{"compound": "Ruddlesden-Popper Sr2TiO4", "space_group": "I4/mmm", "system": "(001) surface", "method": "DFT (r2SCAN)", "surface energy [J/m²]": 0.76}
{"compound": "Cu5Al", "space_group": "P-62m", "system": "(11-20) surface", "method": "DFT (r2SCAN)", "surface energy [J/m²]": 1.58}
{"compound": "YAuO₂(20-21) surface", "space_group": "P6₃/mmc, hexagonal", "method": "DFT (r2SCAN)", "remark": "may be polar", "surface energy [J/m²]": 1.04}
{"compound": "beta′-MoO₃(001) surface", "space_group": "P2₁/c, monoclinic", "method": "r2SCAN+U+rVV10", "surface energy [J/m²]": 0.46}
{"compound": "La₂MgRu₂(301) surface", "space_group": "P4/mbm, tetragonal", "method": "DFT (r2SCAN)", "surface energy [J/m²]": 0.59}
{"compound": "CuGe2P3", "space_group": "Cc", "system": "(11-1) surface", "method": "r2SCAN+rVV10", "surface energy [J/m²]": 1.07}
{"compound": "Gd₁₁InAl₂₀O₄₈(100) surface", "space_group": "F222, orthorhombic", "method": "DFT (r2SCAN)", "surface energy [J/m²]": 1.72}
{"compound": "Lu₂Rh₃Ge(10-11) surface", "space_group": "R-3m, rhombohedral", "method": "DFT (r2SCAN)", "surface energy [J/m²]": 1.75}
{"compound": "MgZn₂Te₃(13-3) surface", "space_group": "Cc, monoclinic", "method": "DFT (r2SCAN)", "surface energy [J/m²]": 0.33}
{"compound": "Lu₁₂BiSb₃O₂₈(40-1) surface", "space_group": "C2/m, monoclinic", "method": "DFT (r2SCAN)", "surface energy [J/m²]": 1.19}
{"compound": "W₁₃Mo₃(010) surface", "space_group": "Amm2, orthorhombic", "method": "DFT (r2SCAN)", "surface energy [J/m²]": 3.43}
{"compound": "BaZnGaF₇(111) surface", "space_group": "P2₁/c, monoclinic", "method": "DFT (r2SCAN)", "surface energy [J/m²]": 0.54}
{"compound": "Ti3Tc2Pd", "space_group": "P-3m1", "system": "(10-10) surface", "method": "DFT (r2SCAN)", "surface energy [J/m²]": 2.71}
{"compound": "Co2MnAl", "space_group": "Fm-3m", "system": "(100) surface", "method": "DFT (r2SCAN)", "surface energy [J/m²]": 2.27}
{"compound": "Sb₄O(NO₃)(PO₄)₃(010) surface", "space_group": "Cm, monoclinic", "method": "r2SCAN+rVV10", "surface energy [J/m²]": 2.11}
{"compound": "Co₃Si₂(0001) surface", "space_group": "P-3m1, trigonal", "system": "NSP calculation", "method": "DFT (r2SCAN)", "surface energy [J/m²]": 2.15}